DFT results

crystal  symmetry  case  measured  theory  result
1T-FeI2  -  -  ordered moment 3.7 μB (CdI2 type, for Fe)  r2SCAN  density of states within about 0.2 eV of the Fermi level 0.980 states/eV per atom; mean Fermi velocity 1.313 10⁵ m/s; spin polarisation near the Fermi level -100 %; largest spin moment on one atom 3.568 μB
(010)-oriented NbSi4W surface  #11  d_slab = 4.6 Å  -  PBE  density of states within about 0.2 eV of the Fermi level 0.765 states/eV per atom
CoAuGeSi  Pmn21  (100) surface, 3.6 Å film  -  RPBE  density of states within about 0.2 eV of the Fermi level 0.725 states/eV per atom
PtZr  -  film, in (001) orientation,, thickness ~8 Å, Ni replacing the outermost Pt atoms  -  PBEsol  density of states within about 0.2 eV of the Fermi level 0.962 states/eV per atom